Simulation summary

Compound, Space group, Functional, Result
SnFeMn₂, No. 216, DFT-LDA, density of states within about 0.2 eV of the Fermi energy 0.993 states/eV per atom; average vF 2.334 10⁵ m/s; spin polarization P close to the Fermi level -22.49 %; max. atomic spin moment ms 3.026 μB
Be₄ZnS₂Se₃, No. 44, PET-MAD-S 1.6 (machine-learned potential), formation energy -1.01 eV/atom